Computed values

[optB88-vdW//r2SCAN+rVV10] NH₂/OH/NH-terminated amorphous Si₂N₂O (1.7, 3.4 and 3.4 groups/nm², respectively), reaction N-H* + HfCp(NMe2)3 → N-Hf(C5H5)(NMe2)2* + HNMe2 (HfCp(NMe2)3 = (cyclopentadienyl)tris(dimethylamido)hafnium), simulation cell cross-section 1.18 nm² (remark: not checked against measurements; its edge-sharing tetrahedra may be unusually reactive; one patch of a glass that a learned potential made; the slab has a lower form): ΔE_rxn (separated reactants → adsorbed products) = -1.21 eV, ΔE_rxn (separated reactants → separated products) = -0.96 eV, ΔE_des (gaseous product) = 0.25 eV
[r2SCAN+rVV10] monoclinic (P21/c) ZrO2 with In on 12.5% of the cation sites and Nb on 12.5% of the cation sites, stress-free, one quasi-random Zr24In4Nb4O64 cell: effective coordination number of oxygen = 3.4, mean bond distance of O to its bonded neighbours = 2.130 Å
[DFT (PBEsol)] hydrogen-terminated 4H-SiC(0001) surface with bilayer-high steps, band of the C-H stretch of CH bonded to three Si (one mode per cell) at the reacting site before the step H* + H* → H2(g) (at an atom of a step's edge and the lower terrace's nearest (C-H and Si-H); with very narrow terraces), supercell cross-section 2.6 nm²: ν̃_harm = 2947 cm-1
[optB88-vdW//rev-vdW-DF2] low quartz (SiO₂) (remark: not checked against measurements): harmonic formation enthalpy at 298 K relative to solid Si and gaseous O₂ at 1 bar = -2.930 eV atom⁻¹
[HSE06 hybrid DFT] β-Si₃N₄, defect pair of a substitutional oxygen impurity at the nitrogen site and a nitrogen vacancy (O_N–V_N), charge -1, spin 1/2, on the N site with 3 Si at a mean 1.73 Å and the N site with 3 Si at a mean 1.74 Å, about Cs symmetry, nucleus: N with 3 Si at 1.68 to 1.73 Å, 3.23 Å from the atom with the most spin, mean of 2 alike: p contribution to the site's PAW-sphere spin magnetisation = 0.002 electrons
[transition-state theory on r2SCAN+rVV10] clean W(110), (tert-butylimido)tris(dimethylamido)tantalum adsorbed on a full inhibitor layer of butanethiol (bound by BuSH → C4H9* + S* + ½ H2; 2.7 per nm²), 1.48 nm² supercell, gas pressure 10 Pa (remark: not checked against measurements; with estimated vibrations): log10 θeq of the intact molecule at 250 °C, neglecting reactions = -7.9
[HSE06-D3(BJ)//r2SCAN+rVV10] H/Si(001)-(2×1) surface, reaction Si2Cl6(g) + H* → SiCl3* + SiHCl3(g) (exchange with a surface group; the two bonds swap partners) at a surface Ge atom next to Si, slab area 2.36 nm² per cell (remark: not checked against measurements; a lower path may exist): E(TS) − E(adsorbed reactants) = 2.36 eV, E(TS) − E(separated reactants) = 1.68 eV, reverse activation energy relative to the adsorbed products = 2.90 eV, overall kinetic barrier (largest E_later − E_earlier over all pairs of states, counting desorption) = 2.36 eV
[LAK] MoSi2-type Ti₂Zn, geometry optimized at the r²SCAN level: average carrier speed at the Fermi level = 3.57 ×10⁵ m/s
[r2SCAN+rVV10] hydroxyl-terminated beta-Ga₂O₃ (010) surface carrying 5.8 OH/nm² at terminal sites and 5.8 OH/nm² at bridging sites, O atom (in ClMoO2; bonded to Mo) of the adsorbed product of the step O-H* + MoO2Cl2 → O-MoO2Cl* + HCl, adsorption density 0.73 nm⁻² (remark: the product may have lower forms): O–Mo bond length = 1.68 Å, height z (z = 0 at the top heavy atom of the adsorbate-free surface) = 0.5 Å
[LAK on r2SCAN geometries] amorphous InGaZnO₄ generated with a cooling rate of 3 K/ps, Zn atom (bonded to 4 O at 1.90 to 2.08 Å), sample 4, generated by quenching, no defect introduced (remark: such values missed their lab check; a learned potential made the glass): nuclear quadrupole coupling constant C_Q of ⁶⁷Zn = 36.4 MHz
[r2SCAN+rVV10] single Ta atom on S-deficient freestanding monolayer 1T-ZrS₂, with a closest pair of S atoms removed from the top and bottom surfaces (remark: not checked against measurements; the empty opening is metastable; a trap on the path costs more to leave): activation energy for penetration of the sheet from the site where it lands = 1.31 eV
[r2SCAN+rVV10] freestanding (100)-oriented rutile TiO₂ (P42/mnm) film 6 cation layers thick, 8 adsorbed H₂O per face in a 2×2 cell (54 Å²) (remark: not checked against measurements): avg. bond length (cation layer no. 1 from the surface, top/bottom avg.) = 1.940 Å, avg. bond length (cation layer no. 2 from the surface, top/bottom avg.) = 1.947 Å, avg. bond length (cation layer no. 3 from the surface, top/bottom avg.) = 1.952 Å